Formula, Space group, Case, Theory, Remark, Result
CuAg3Co2, P2/m, -, PBEsol, -, DOS within ~0.2 eV of EF 0.919 states/eV per atom; spin polarization P close to the Fermi level -67.17 %; largest atomic spin magnetic moment 1.720 Bohr magnetons
SnZnNa2O4, P1, -, WC, -, calculated band-gap energy 1.42 eV
Al2AsSb, P-4m2, -, PBEsol, doubtful, volume 25.9 A^3/atom
ordered Ga0.5Al0.5N, P3m1, [0001] axis strained uniaxially by +2%, revPBE+D3(BJ), -, volume 11.0 A^3/atom
CaHfH6, C2/m, -, RPBE, -, enthalpy of formation -0.34 eV atom⁻¹
TlBiI4, Cmmm, -, PBEsol, -, calculated minimum direct band gap 0.948 eV
Cu2Co, Fm-3m, -, PET-OMat-S (machine-learned potential), -, enthalpy of formation 0.67 eV atom⁻¹
Bi2SnSb2Te7, P3m1, +0.8% biaxial strain parallel to (0001), rev-vdW-DF2, -, ΔE vs. the undeformed cell 0.826 meV atom⁻¹; ⟨σ∥⟩ (tension positive) 0.502 GPa
FeCr2S2Se2, C2/m, -1.6% biaxial strain in the (001) plane, vdW-DF-C09, -, DOS within ~0.2 eV of EF 0.573 states/eV per atom; spin polarization P close to the Fermi level 75.17 %; largest atomic spin magnetic moment 2.899 Bohr magnetons
ordered Sn0.5Si0.5C, P-4m2, "uniaxially strained by +1.6% along [100], zero transverse strain", PBE, -, hole eff. mass (directional harmonic avg.) 0.366 m₀; ΔE vs. the undeformed cell 3.433 meV atom⁻¹; uniaxial stress (tension positive) 5.436 GPa
ordered Mg0.5Zn0.5O, P3m1, -, PBE, -, volume 12.3 A^3/atom
K2CoI4, P21/m, "+1.6% biaxial strain in the (001) plane, other dimensions held", optB88-vdW, -, largest atomic spin magnetic moment 2.335 Bohr magnetons